First-principles data

| compound | space group | functional | remark | result |
|---|---|---|---|---|
| sodium lanthanum titanium oxide (NaLaTi2O6) | #121 | DFT (PBEsol) | - | computed band gap 2.01 eV |
| anatase HfO2 | - | DFT (PBEsol) | doubtful | mean distance to the closest neighbouring atom 2.046 Å; a 3.966 Å; d_min(Hf–any atom) 2.046 Å |